Cr2Mn [P-3m1, #164] / MEAM (force field) / volume per atom: 12.2 Å3/atom
La2BiSn3O6Br3 [Cm] / PBEsol / E_form: -2.03 eV atom⁻¹
Ba3SrIr8Cu2Sb6 [Fmm2, #42] / PET-OMat-S (machine-learned potential) / E_form: -0.35 eV atom⁻¹
delafossite copper indium oxide, Re incorporated on the In sublattice, 1 of 7 replaced / r2SCAN (remark: doubtful: the moment doesn't fit the electron count, so bands are partly filled on this k-mesh) / total spin magnetic moment of the cell: 2.889 μB / largest atomic spin magnetic moment: 1.747 μB
BeCN2 [I-4m2] / r2SCAN / calculated VBM–CBM gap: 4.13 eV
Sb2Ge2O7 [C2/m, #12] / SevenNet-l3i5 (machine-learned potential) / E_form: -1.42 eV atom⁻¹
Al2AsSb(010) surface [Pmc2_1, #26], film thickness 21.7 Å / PBEsol / specific surface energy: 0.59 J/m^2
Ru2Ni [Cmcm, #63] / PBEsol / volume per atom: 12.4 Å3/atom
SrAu4ZnIn [I-4m2, #119] / HSE06 / density of electronic states g(E) within roughly 0.2 eV on either side of the Fermi level: 0.330 states/eV per atom
Rb5RhSeO2 [P4/mmm, #123], neutral Rb vacancy (13-fold site), 36-site supercell, all Δμ = 0 relative to the elemental phases / PET-OMat-S (machine-learned potential) / formation energy E_f: 0.65 eV
CuAgSn8 [C222] / HSE06 / density of electronic states g(E) within roughly 0.4 eV on either side of the Fermi level: 0.391 states/eV per atom / maximum phonon frequency at Γ (simulation cell): 148.7 cm^-1 / energy relative to the composition-weighted average of AgSn4 and CuSn4 in their Ccce forms: 1.264 meV atom⁻¹
Pd4Si, (101)-oriented film, ~9 Å thick, outermost Pd replaced by Pt / PBEsol / average nearest-neighbor distance: 2.358 angstrom / thickness t measured between outermost atomic centres: 7.773 angstrom / minimum distance d_min from a substitution site to any atom in the rest of the slab: 2.261 angstrom